Computed values

Mo$_8$Ta (space group I4/mmm), 4.5 GPa by r2SCAN meta-GGA => volumetric strain -1.617 %
Mg$_3$BN$_3$ (space group P4/mmm), -3% equibiaxial strain in (001) by mBJ => theoretical direct band gap 1.631 eV
SnIn$_2$Se$_5$ (space group P1) by mBJ => theoretical direct band gap 1.748 eV
SrZn2P2 (space group P-3m1) by GGA-PBEsol => formation energy per atom -0.70 eV atom⁻¹